- Ta3Mo3B4 in Amm2: r2SCAN meta-GGA (remark: metallic, and in good metals electrons carry most of the heat) K/G 1.45, speed of sound (longitudinal) 6.86 km s⁻¹, transverse elastic wave velocity vt 4.12 km s⁻¹, average elastic wave velocity vm 4.55 km s⁻¹, θD 593 K, κ_min 1.6 W/m·K
- Y2Ga4Al3 in Cmce: r2SCAN meta-GGA (remark: metallic, and in good metals electrons carry most of the heat) K/G 1.68, speed of sound (longitudinal) 5.30 km s⁻¹, transverse elastic wave velocity vt 3.05 km s⁻¹, average elastic wave velocity vm 3.39 km s⁻¹, θD 378 K, κ_min 0.89 W/m·K
- Sc2Nb3Ge4 in Pnma: r2SCAN meta-GGA (remark: metallic, and in good metals electrons carry most of the heat) K/G 1.61, speed of sound (longitudinal) 6.19 km s⁻¹, transverse elastic wave velocity vt 3.61 km s⁻¹, average elastic wave velocity vm 4.00 km s⁻¹, θD 458 K, κ_min 1.1 W/m·K
- Zr6Sb2P in P-62m: r2SCAN meta-GGA (remark: metallic, and in good metals electrons carry most of the heat) K/G 2.28, speed of sound (longitudinal) 5.29 km s⁻¹, transverse elastic wave velocity vt 2.78 km s⁻¹, average elastic wave velocity vm 3.11 km s⁻¹, θD 334 K, κ_min 0.79 W/m·K